Calculated properties

crystal	symmetry	case	method	remark	result
MgScTiCSn	Pmmm	uniaxial strain ∥ [010]: +1.5%	DFT-HSE06	-	density of states N(E) averaged over approximately E_F ± 0.2 eV 0.392 states/eV per atom; strain-induced change in total energy 2.088 meV atom⁻¹; uniaxial stress (+ tensile, − compressive) 2.651 GPa
tetragonal YC2	I4/mmm	-2% biaxial strain in the (001) plane	DFT-HSE06	-	density of states N(E) averaged over approximately E_F ± 0.2 eV 0.218 states/eV per atom; mean Fermi velocity ⟨v_F⟩ 10.74 10⁵ m/s; strain-induced change in total energy 9.660 meV atom⁻¹; mean biaxial stress (tension positive) -5.888 GPa
WSiC2	R3m	-	DFT-HSE06	-	density of states N(E) averaged over approximately E_F ± 0.2 eV 0.313 states/eV per atom; mean Fermi velocity ⟨v_F⟩ 4.156 10⁵ m/s
TaGe2	P6422	on the lattice of TaSi2	OFR2	doubtful	density of states N(E) averaged over approximately E_F ± 0.2 eV 0.338 states/eV per atom
CuSc2ZrO	P4/mmm	-	HISS	-	density of states N(E) averaged over approximately E_F ± 0.2 eV 0.309 states/eV per atom
As₅P₃	P3m1	-	vdW-DF-cx	doubtful: it relaxed to a cell whose proportions differ from the given one's by over 8%	density of states N(E) averaged over approximately E_F ± 0.2 eV 0.161 states/eV per atom
SnMoTe₄ (tin molybdenum telluride)	P6̄m2	-	rVV10	-	density of states N(E) averaged over approximately E_F ± 0.2 eV 0.405 states/eV per atom
CoNi₂Ga₃ intermetallic	P4/mmm	at 2 GPa	AM05	-	density of states N(E) averaged over approximately E_F ± 0.2 eV 0.550 states/eV per atom
LaHfP₂ (lanthanum hafnium phosphide)	R3̄m	-	DFT-r2SCAN	-	density of states N(E) averaged over approximately E_F ± 0.2 eV 0.353 states/eV per atom; mean Fermi velocity ⟨v_F⟩ 6.746 10⁵ m/s; intraband plasma frequency ω_p (isotropic average) 4.735 eV; ab-plane unscreened plasma frequency 4.799 eV; unscreened plasma frequency along c 4.606 eV; direction-averaged resistivity scaling figure of merit (ρ_0λ) 16.20 10⁻¹⁶ Ω m²
Hf2CuH2	I4/mmm	on the lattice of Hf2PdH2	DFT (LDA)	-	density of states N(E) averaged over approximately E_F ± 0.2 eV 0.559 states/eV per atom
fluorite-type Sn₂Pt	Fm3̄m	+2.4% biaxial strain parallel to (110)	DFT-r2SCAN	-	density of states N(E) averaged over approximately E_F ± 0.2 eV 0.337 states/eV per atom; mean Fermi velocity ⟨v_F⟩ 8.863 10⁵ m/s; strain-induced change in total energy 11.00 meV atom⁻¹; mean biaxial stress (tension positive) 3.211 GPa
CaZnRuSi₂ (calcium zinc ruthenium silicide)	I4̄m2	-	rSCAN	-	density of states N(E) averaged over approximately E_F ± 0.2 eV 0.479 states/eV per atom
Pt₂CdAl intermetallic	P4/mmm	-	MN15-L	-	density of states N(E) averaged over approximately E_F ± 0.2 eV 0.344 states/eV per atom
In₂NAs	P3m1	-3% biaxial strain parallel to (101̄0)	DFT-PBEsol	-	density of states N(E) averaged over approximately E_F ± 0.2 eV 0.150 states/eV per atom; mean Fermi velocity ⟨v_F⟩ 4.117 10⁵ m/s; intraband plasma frequency ω_p (isotropic average) 2.140 eV; direction-averaged resistivity scaling figure of merit (ρ_0λ) 56.60 10⁻¹⁶ Ω m²; strain-induced change in total energy 14.48 meV atom⁻¹; mean biaxial stress (tension positive) -3.563 GPa
BaAuMg2Si	I4mm	-	DFT-HSE06	-	density of states N(E) averaged over approximately E_F ± 0.2 eV 0.349 states/eV per atom
MgIn3	Pm-3m	-	vdW-DF-cx	-	density of states N(E) averaged over approximately E_F ± 0.2 eV 0.394 states/eV per atom; mean Fermi velocity ⟨v_F⟩ 12.61 10⁵ m/s
Sc₂GeTe	R3̄m	-	DFT-r2SCAN	-	density of states N(E) averaged over approximately E_F ± 0.2 eV 0.138 states/eV per atom; intraband plasma frequency ω_p (isotropic average) 2.140 eV; ab-plane unscreened plasma frequency 2.181 eV; unscreened plasma frequency along c 2.054 eV; direction-averaged resistivity scaling figure of merit (ρ_0λ) 61.80 10⁻¹⁶ Ω m²; basal-plane ρλ 59.81 10⁻¹⁶ Ω m²
YRu2Ga2B	P4/mmm	-	DFT-HSE06	-	density of states N(E) averaged over approximately E_F ± 0.2 eV 0.232 states/eV per atom
HfZrPdZn intermetallic	P4mm	-	r2SCAN+SOC	-	density of states N(E) averaged over approximately E_F ± 0.2 eV 0.837 states/eV per atom; mean Fermi velocity ⟨v_F⟩ 3.032 10⁵ m/s
Hf₂N (dihafnium nitride)	I4₁/amd	-	DFT (LDA)	-	density of states N(E) averaged over approximately E_F ± 0.2 eV 0.427 states/eV per atom
Zn₄PbSeTe₄	I4/mmm	-	HISS	-	density of states N(E) averaged over approximately E_F ± 0.2 eV 0.273 states/eV per atom
Ag₂CuPbTe₄ (silver copper lead telluride)	I4̄2m	-	DFT-r2SCAN	-	density of states N(E) averaged over approximately E_F ± 0.2 eV 0.518 states/eV per atom
CdY₂Ag intermetallic	P4/mmm	-	MS2	-	density of states N(E) averaged over approximately E_F ± 0.2 eV 0.834 states/eV per atom; mean Fermi velocity ⟨v_F⟩ 3.366 10⁵ m/s
Zr₄IrCu intermetallic	Cmmm	-	r2SCAN+rVV10	-	density of states N(E) averaged over approximately E_F ± 0.2 eV 0.490 states/eV per atom
SrPt₃Al₂ intermetallic	P6/mmm	-	DFT-r2SCAN	-	density of states N(E) averaged over approximately E_F ± 0.2 eV 0.263 states/eV per atom; intraband plasma frequency ω_p (isotropic average) 5.725 eV; unscreened plasma frequency along c 8.677 eV; direction-averaged resistivity scaling figure of merit (ρ_0λ) 15.28 10⁻¹⁶ Ω m²; basal-plane ρλ 34.14 10⁻¹⁶ Ω m²; (ρλ)_c 7.260 10⁻¹⁶ Ω m²
Ta2ZrV2N5	P3m1	-	DFT-HSE06	-	density of states N(E) averaged over approximately E_F ± 0.2 eV 0.166 states/eV per atom
Pb₂BeSSe₂	P3̄m1	-	DFT-r2SCAN	-	density of states N(E) averaged over approximately E_F ± 0.2 eV 0.040 states/eV per atom
MgSc2Hf	P4/mmm	-	DFT-r2SCAN	-	density of states N(E) averaged over approximately E_F ± 0.2 eV 0.917 states/eV per atom; mean Fermi velocity ⟨v_F⟩ 2.472 10⁵ m/s
Rh₂PtCu₂Al₃ intermetallic	Cmm2	-	HSE12s	doubtful: the k-mesh, or the interpolation on it, may be too coarse	density of states N(E) averaged over approximately E_F ± 0.2 eV 0.271 states/eV per atom
PdRhIn₂ intermetallic	Fm3̄m	-	DFT (LDA)	-	density of states N(E) averaged over approximately E_F ± 0.2 eV 0.522 states/eV per atom; mean Fermi velocity ⟨v_F⟩ 6.641 10⁵ m/s
ScAu₂AgGa₂ intermetallic	P3̄m1	-	DFT-PBEsol	-	density of states N(E) averaged over approximately E_F ± 0.2 eV 0.474 states/eV per atom; G_VRH 34.38 GPa; VRH-averaged elastic modulus E 93.77 GPa; elastic modulus C11 200.5 GPa; elastic modulus C12 116.5 GPa; elastic modulus C13 78.45 GPa
IrRu	I41/amd	-	MS-B86bl	-	density of states N(E) averaged over approximately E_F ± 0.2 eV 0.879 states/eV per atom; mean Fermi velocity ⟨v_F⟩ 6.668 10⁵ m/s